hexagonal Zr3Au3Cu2 in P-62m, Sc dopant on a Zr site, 1 in 9
functional: r2SCAN+SOC
remark: doubtful: it includes the strain energy of another functional's geometry
substitutional energy: -0.5 eV

hexagonal Sr2NiCuSb2 in P-6m2, neutral Sb-site vacancy (next to 3 Cu), 24-atom cell, from the pure elements
functional: DFT-LDA
remark: doubtful: it includes the strain energy of another functional's geometry
energy of formation: 3.4 eV

(11-20)-oriented trigonal barium zinc oxysulfide surface in P3m1, 4.0 Å film
functional: GGA-PBEsol
γ_surf: 0.5 J m⁻²

Cs2PdH2 in Pnnm, (001) surface, 13.6 Å film
functional: GGA-PBEsol
valence band maximum below the vacuum level: 3.1 eV

(010)-oriented orthorhombic AgAl3 surface in Pmmn, 8.0 Å film
functional: GGA-PBEsol
work function Φ: 4.4 eV

tetragonal Sr2MgIr4Ge3 in P-4m2, Zn dopant on a Mg site, 1 in 4
functional: GGA-PBEsol
N(E) within ~0.4 eV of EF: 0.380 states/eV per atom

zinc metasilicate ilmenite, Co dopant on a Zn site, 1 in 8
functional: BLYP+U
total magnetic moment per cell: 3 Bohr magnetons
highest spin moment of any atom: 2.772 Bohr magnetons

δ-molybdenum mononitride in P63mc, Ge dopant on a Mo site (site 1 of 2), 1 in 16
functional: HSE
remark: doubtful: a reported test of magnetic order or of stability may not show what is said of it
substitutional energy: 4.9 eV